At the HSE06 (partly with r2SCAN force constants) + T-matrix level, Mo at an interstitial site in wurtzite AlN (charge state q = 0) (remark: not checked against measurements; from a small supercell, whose images affect the defect strongly) shows a lowest-lying phonon scattering resonance frequency, phase-shift derived, sharp or broad of 6.8 THz.

According to HSE06 (partly with r2SCAN force constants) + T-matrix, Pd on Ga's site in zinc-blende GaAs (F-43m) (charge -1) (remark: not checked against measurements; the defect's scattering is probably a little low; a charged defect's resonance can depend on the cell's size; rough, as its electronic state depends on the k-points; rough, as an atom is too loosely held to be harmonic; the force constants are rough) has a lowest-lying phonon scattering resonance frequency, phase-shift derived, sharp or broad of 0.74 THz.

According to PBEsol (partly with r2SCAN force constants) + T-matrix, P on the O site in α-Ga₂O₃ (R3̄c, rhombohedral) (defect charge of -1) (remark: not checked against measurements; the defect's scattering is probably a little low; a charged defect's resonance can depend on the cell's size) has a lowest-lying phonon scattering resonance frequency, phase-shift derived, sharp or broad of 2.4 THz.

According to r2SCAN + T-matrix, Si at an interstitial site in hexagonal GaN (defect charge of +2) (remark: not checked against measurements; the defect's scattering is probably a little low; a charged defect's resonance can depend on the cell's size; its structure depends on the supercell's size) has a lowest-lying phonon scattering resonance frequency, phase-shift derived, sharp or broad of 3.2 THz.

According to HSE06 (partly with r2SCAN force constants) + T-matrix, Mn on Ge's site in diamond-cubic Ge (Fd-3m) (neutral, 3 unpaired electrons) (remark: not checked against measurements; leaves out scattering by the defect's spin or reorientation; from a small supercell, whose images affect the defect strongly) has a lowest-lying phonon scattering resonance frequency, phase-shift derived, sharp or broad of 1.7 THz.

At the PBEsol (partly with r2SCAN force constants) + T-matrix level, Ga on Si's site in beta-Si3N4 (P63/m) (charge -1) (remark: not checked against measurements; the defect's scattering is probably a little low; a charged defect's resonance can depend on the cell's size; this method makes the pure crystal's conductivity far too high) shows a lowest-lying phonon scattering resonance frequency, phase-shift derived, sharp or broad of 5.0 THz.

At the HSE06 (partly with r2SCAN force constants) + T-matrix level, O on the P site in zinc-blende InP (F4̄3m, cubic) (defect charge of -1) (remark: not checked against measurements; the defect's scattering is probably a little low; a charged defect's resonance can depend on the cell's size; from a small supercell, whose images affect the defect strongly) shows a lowest-lying phonon scattering resonance frequency, phase-shift derived, sharp or broad of 1.7 THz.

At the r2SCAN + T-matrix level, Co on the B site in BN (F4̄3m, cubic) (q = -1, 3 unpaired spins) (remark: not checked against measurements; the defect's scattering is probably a little low; a charged defect's resonance can depend on the cell's size; leaves out scattering by the defect's spin or reorientation) shows a lowest-lying phonon scattering resonance frequency, phase-shift derived, sharp or broad of 7.3 THz.

At the r2SCAN + T-matrix level, As on O's site in bixbyite In2O3 (Ia-3) (charge +1, As relaxed off the site) (remark: not checked against measurements; the defect's scattering is probably a little low; a charged defect's resonance can depend on the cell's size) shows a lowest-lying phonon scattering resonance frequency, phase-shift derived, sharp or broad of 2.1 THz.

At the HSE06 (partly with r2SCAN force constants) + T-matrix level, Zr on B's site in zinc-blende BP (F-43m) (charge +1, Zr relaxed off the site) (remark: not checked against measurements; from a small supercell, whose images affect the defect strongly) shows a lowest-lying phonon scattering resonance frequency, phase-shift derived, sharp or broad of 4.2 THz.

At the r2SCAN + T-matrix level, Al on the C site in 4H-SiC (P6₃mc, hexagonal) (hexagonal C position in the 4H lattice, charge q = +1, 2 unpaired e⁻) (remark: not checked against measurements; the defect's scattering is probably a little low; a charged defect's resonance can depend on the cell's size; leaves out scattering by the defect's spin or reorientation) shows a lowest-lying phonon scattering resonance frequency, phase-shift derived, sharp or broad of 4.9 THz.

According to r2SCAN + T-matrix, Pt on Ga's site in ZnInGaO4 (R3m) (ordered model, neutral, 1 unpaired electron) (remark: not checked against measurements; leaves out scattering by the defect's spin or reorientation; the real, disordered material conducts heat much less well) has a lowest-lying phonon scattering resonance frequency, phase-shift derived, sharp or broad of 1.7 THz.

At the HSE06 (partly with r2SCAN force constants) + T-matrix level, Fe at an interstitial site in cubic BAs (F4̄3m, cubic) (q = +1, 3 unpaired spins) (remark: not checked against measurements; leaves out scattering by the defect's spin or reorientation; rough, as its electronic state depends on the k-points) shows a lowest-lying phonon scattering resonance frequency, phase-shift derived, sharp or broad of 4.1 THz.

According to PBEsol (partly with r2SCAN force constants) + T-matrix, Ru on the Al site in sapphire (Al₂O₃) (defect charge of -1) (remark: not checked against measurements; the defect's scattering is probably a little low; a charged defect's resonance can depend on the cell's size) has a lowest-lying phonon scattering resonance frequency, phase-shift derived, sharp or broad of 8.4 THz.

At the PBEsol (partly with r2SCAN force constants) + T-matrix level, Hf on the Al site in cubic AlAs (defect charge of +1) (remark: not checked against measurements; the defect's scattering is probably a little low; a charged defect's resonance can depend on the cell's size) shows a lowest-lying phonon scattering resonance frequency, phase-shift derived, sharp or broad of 1.6 THz.

According to PBEsol (partly with r2SCAN force constants) + T-matrix, a Co substitutional in diamond (C) (q = -2, 3 unpaired spins) (remark: not checked against measurements; leaves out scattering by the defect's spin or reorientation; from a small supercell, whose images affect the defect strongly) has a lowest-lying phonon scattering resonance frequency, phase-shift derived, sharp or broad of 7.9 THz.

At the HSE06 (partly with r2SCAN force constants) + T-matrix level, Zn at an interstitial site in zinc-blende Ge₀.₅Si₀.₅ (ordered structure, neutral charge state) (remark: not checked against measurements; from a small supercell, whose images affect the defect strongly; the real, disordered material conducts heat much less well) shows a lowest-lying phonon scattering resonance frequency, phase-shift derived, sharp or broad of 2.3 THz.

At the HSE06 (partly with r2SCAN force constants) + T-matrix level, Li at an interstitial site in diamond cubic Si (Fd3̄m, cubic) (defect charge of +1) (remark: not checked against measurements) shows a lowest-lying phonon scattering resonance frequency, phase-shift derived, sharp or broad of 7.1 THz.

According to PBEsol (partly with r2SCAN force constants) + T-matrix, P on the O site in B1 MgO (charge state q = 0, spin S = 1/2) (remark: not checked against measurements; leaves out scattering by the defect's spin or reorientation; the change in the bonds probably reaches beyond the atoms calculated; sensitive to a small gap between the defect's levels) has a lowest-lying phonon scattering resonance frequency, phase-shift derived, sharp or broad of 5.1 THz.

At the r2SCAN + T-matrix level, C on Se's site in zinc-blende ZnSe (F-43m) (charge -2) (remark: not checked against measurements; the defect's scattering is probably a little low; a charged defect's resonance can depend on the cell's size) shows a lowest-lying phonon scattering resonance frequency, phase-shift derived, sharp or broad of 3.1 THz.

According to HSE06 (partly with r2SCAN force constants) + T-matrix, the O vacancy in wurtzite BeO (defect charge of +2) (remark: not checked against measurements; the defect's scattering is probably a little low; a charged defect's resonance can depend on the cell's size; a lower structure may have been missed; this charge state may not be the stable one) has a lowest-lying phonon scattering resonance frequency, phase-shift derived, sharp or broad of 7.1 THz.

According to r2SCAN + T-matrix, As on Zr's site in monoclinic ZrO2 (P21/c) (charge -1) (remark: not checked against measurements; the defect's scattering is probably a little low; a charged defect's resonance can depend on the cell's size; the host's anharmonic force constants fit less well than usual) has a lowest-lying phonon scattering resonance frequency, phase-shift derived, sharp or broad of 8.3 THz.